DFT results

ωB97M-V/SMD//B3LYP-D4 predicts that the aqueous cleavage of the Si-N bond of Si(NH2)F2-NH2 (a cluster model of silicon nitride) by F⁻ (3 further explicit waters, etchant at 1 mol/L, associative path) (remark: this method missed its lab check; the change with temperature is unreliable; ωB97M-V's Si-N barriers are far below those from measured etch rates) has a Gibbs energy barrier at 80 °C (largest rise from the reactants or any minimum reached first) of 65.7 kJ/mol and a log10 of the Eyring rate per bond in s⁻¹ (80 °C, 1 mol/L of etchant) of 3.1. ωB97M-V/SMD//B3LYP-D4 predicts that the aqueous cleavage of the Si-Si bond of Si(SiH3)(OH)2-SiH3 (a cluster model of silicon) by HF2⁻ (3 further explicit waters, etchant at 1 mol/L, associative path) (remark: this method missed its lab check; the change with temperature is unreliable) has a Gibbs energy barrier at 80 °C (largest rise from the reactants or any minimum reached first) of 57.6 kJ/mol and a log10 of the Eyring rate per bond in s⁻¹ (80 °C, 1 mol/L of etchant) of 4.3. ωB97M-V/SMD//B3LYP-D4 gives the aqueous cleavage of the P-O bond of PO(OH)2-OSi(OH)3 (a cluster model of phosphosilicate glass) by water (helped by H3PO4) (3 additional explicit water molecules, 1 M etchant, associative mechanism) (remark: this method missed its lab check; the change with temperature is unreliable) a Gibbs energy barrier at 80 °C (largest rise from the reactants or any minimum reached first) of 110.4 kJ/mol, a log10 of the Eyring rate per bond in s⁻¹ (80 °C, 1 mol/L of etchant) of -3.5, a Gibbs energy barrier at 160 °C (largest rise from the reactants or any minimum reached first) of 129.4 kJ/mol and a log10 of the Eyring rate per bond in s⁻¹ (160 °C, 1 mol/L of etchant) of -2.7. ωB97M-V/SMD//B3LYP-D4 predicts that the aqueous cleavage of the Si-O bond of Si(OCH3)2(CH=CH2)-OCH3 by OH⁻ (3 additional explicit water molecules, 1 M etchant, associative mechanism) (remark: this method missed its lab check; the change with temperature is unreliable) has a Gibbs energy barrier at 80 °C (largest rise from the reactants or any minimum reached first) of 80.4 kJ/mol and a log10 of the Eyring rate per bond in s⁻¹ (80 °C, 1 mol/L of etchant) of 1.0. ωB97M-V/SMD//B3LYP-D4 gives aqueous-phase Si–C scission by HF2⁻ in the Si(OH)3-CH2SiH3 cluster model of SiC or SiCO (2 additional explicit water molecules, 1 M etchant, associative mechanism) (remark: this method missed its lab check; the change with temperature is unreliable) a Gibbs energy barrier at 80 °C (largest rise from the reactants or any minimum reached first) of 157.7 kJ/mol and a log10 of the Eyring rate per bond in s⁻¹ (80 °C, 1 mol/L of etchant) of -10.5. ωB97M-V/SMD//B3LYP-D4 gives the Si–H bond-breaking reaction of the model silicon cluster SiH(SiH3)2-H with HF2⁻ in water (2 additional explicit water molecules, 1 M etchant, associative mechanism) (remark: this method missed its lab check; the change with temperature is unreliable) a Gibbs energy barrier at 80 °C (largest rise from the reactants or any minimum reached first) of 85.3 kJ/mol and a log10 of the Eyring rate per bond in s⁻¹ (80 °C, 1 mol/L of etchant) of 0.2. ωB97M-V/SMD//B3LYP-D4 predicts that the aqueous cleavage of the Si-N bond of Si(NHSiH3)(NH2)2-NHSiH3 (a cluster model of silicon nitride) by water (3 further explicit waters, in pure water, associative path) (remark: this method missed its lab check; the change with temperature is unreliable; ωB97M-V's Si-N barriers are far below those from measured etch rates) has a Gibbs energy barrier at 80 °C (largest rise from the reactants or any minimum reached first) of 90.9 kJ/mol, a log10 of the Eyring rate per bond in s⁻¹ (80 °C, in pure water) of -0.6, a Gibbs energy barrier at 160 °C (largest rise from the reactants or any minimum reached first) of 104.8 kJ/mol and a log10 of the Eyring rate per bond in s⁻¹ (160 °C, in pure water) of 0.3. ωB97M-V/SMD//B3LYP-D4 predicts that Si-O bond cleavage in SiH3-OH by HF2⁻ in aqueous solution (3 additional explicit water molecules, 1 M etchant, associative mechanism) (remark: this method missed its lab check; the change with temperature is unreliable) has a Gibbs energy barrier at 80 °C (largest rise from the reactants or any minimum reached first) of 67.1 kJ/mol and a log10 of the Eyring rate per bond in s⁻¹ (80 °C, 1 mol/L of etchant) of 2.9.